Computed values

1. amorphous-phase InGaZnO4, H atom (neighbours Zn at 1.65 Å (which has 4 O), Zn at 1.67 Å (3 O); nearest O at 2.68 and 2.70 Å) at an O vacancy holding one H (charge +1; as H on metal; the missing O was bonded to 2 Ga and 1 Zn; nearest metals Zn at 2.2 Å, Ga at 2.2 Å, Ga at 2.4 Å, Zn at 2.8 Å and Ga at 3.2 Å): HSE06 on r2SCAN geometries (remark: such values missed their lab check, which had only other elements; a learned potential made the glass) C_Q (e²qQ/h) of ²H 0.075 MHz, electric field gradient asymmetry parameter 0.27